{"compound": "Cu3EuPb2Sr2O8", "space_group": "No. 123", "system": "(101)-oriented surface, outermost layer half a layer of Eu, subsurface PbO", "method": "DFT-r2SCAN", "work function [eV]": 3.6}
{"compound": "Al2CoMn", "space_group": "No. 123", "system": "(001)-oriented surface, outermost layer Mn, subsurface Al", "method": "DFT-r2SCAN", "work function [eV]": 3.6}
{"compound": "Pt4Ni3Ta", "space_group": "No. 139", "system": "(001)-oriented surface, outermost layer Ni, subsurface Ni", "method": "DFT-r2SCAN", "work function [eV]": 4.5}
{"compound": "hexagonal RuHfP", "system": "(0001)-oriented surface, outermost layer Hf3P, subsurface Ru3P2", "method": "DFT-r2SCAN", "work function [eV]": 4.3}
{"compound": "CoTa4P", "space_group": "No. 124", "system": "(110)-oriented surface, outermost layer Ta, subsurface CoP", "method": "DFT-r2SCAN", "work function [eV]": 3.6}
{"compound": "CoEr3Si3", "space_group": "No. 12", "system": "(001)-oriented surface, outermost layer Er, subsurface Co", "method": "DFT-r2SCAN", "work function [eV]": 2.9}
{"compound": "Fe3VHf2", "space_group": "No. 166", "system": "(01-12)-oriented surface, outermost layer half a layer of VFe, subsurface Hf", "method": "DFT-r2SCAN", "work function [eV]": 3.9}
{"compound": "Pd13B2", "space_group": "No. 2", "system": "(131)-oriented surface, outermost layer Pd13B2, subsurface Pd13B2", "method": "DFT-r2SCAN", "work function [eV]": 5.0}
{"compound": "Co12Zr2P7", "space_group": "No. 174", "system": "(11-20)-oriented surface, outermost layer CoP, subsurface P", "method": "DFT-r2SCAN", "work function [eV]": 4.6}
{"compound": "Sn4Cu9Sr", "space_group": "No. 140", "system": "(001)-oriented surface, outermost layer 2 Cu, subsurface 2 Sn", "method": "DFT-r2SCAN", "work function [eV]": 4.5}
{"compound": "LuCoC2", "space_group": "Amm2", "system": "(011) surface, ending in Lu over C", "method": "DFT-r2SCAN", "work function [eV]": 1.9}
{"compound": "DyCuSi", "space_group": "P63/mmc", "system": "(10-10) surface, ending in half a plane of Dy over CuSi", "method": "DFT-r2SCAN", "work function [eV]": 2.3}
{"compound": "D023 Al3Ti", "system": "(101)-oriented surface, outermost layer half a layer of Al, subsurface Al and Ti", "method": "DFT-r2SCAN", "work function [eV]": 4.4}
{"compound": "PtFe2Ba3O9", "space_group": "No. 12", "system": "(100)-oriented surface, outermost layer 0.5 Fe (out of 2 Fe), subsurface Ba2O6", "method": "DFT-r2SCAN", "work function [eV]": 4.0}
{"compound": "W3MnB4", "space_group": "Pmm2", "system": "(100) surface, ending in WMnB2 over W2B2", "method": "DFT-r2SCAN", "work function [eV]": 4.4}
{"compound": "AlPd5I2", "space_group": "No. 139", "system": "(001)-oriented surface, outermost layer I, subsurface 2 Pd", "method": "r2SCAN+rVV10", "work function [eV]": 4.7}